HgZn₂S₃ (Fdd2, no. 43) by HSE06 → magnetic moment per atom 0.0 μB/atom
Ni₃Ru₃Al₄Te₂ (P4̄m2, no. 115) by HSE06 → magnetic moment per atom 0.0 μB/atom
Mg₄Ta₆Mo₆In₂C₉ (C2/m, no. 12) by r²SCAN → magnetic moment per atom 0.0 μB/atom
HfTi₂CN₂ (C2/m, no. 12) by r²SCAN → magnetic moment per atom 0.0 μB/atom
2H-VS₂ by r2SCAN+rVV10 → magnetic moment per atom 0.0 μB/atom
ThRu3 (R-3m) by r²SCAN → magnetic moment per atom 0.0 μB/atom
VPtB₃ (Cmcm, no. 63) by GGA-PBEsol → magnetic moment per atom 0.0 μB/atom
Ru₂Ta₃O₁₀ (P4₂/mnm, no. 136) by r²SCAN (remark: the magnetic order is undecided) → magnetic moment per atom 0.1 μB/atom
ZnGeO₃ (C2/m, no. 12) by r²SCAN → magnetic moment per atom 0.0 μB/atom
Fe₄Sb₂O₉ (Pbam, no. 55) by r2SCANh → magnetic moment per atom 0.0 μB/atom
Cd₇(SH)S₆Cl (P2₁/m, no. 11) by HSE06+D3 → magnetic moment per atom 0.0 μB/atom
KZn₆S₆Cl (Pmn2₁, no. 31) by r2SCAN+rVV10 → magnetic moment per atom 0.0 μB/atom
Ti9C6Sb2 (P-31m) by r²SCAN → magnetic moment per atom 0.0 μB/atom
Rh₂HfSn (I4/mmm, no. 139) by r²SCAN → magnetic moment per atom 0.0 μB/atom
Bi₇Ir(PO₄)₈ (P1, no. 1) by r2SCAN+rVV10 → magnetic moment per atom 0.0 μB/atom
CaCoO₂ (R3̄m, no. 166) by r²SCAN → magnetic moment per atom 0.0 μB/atom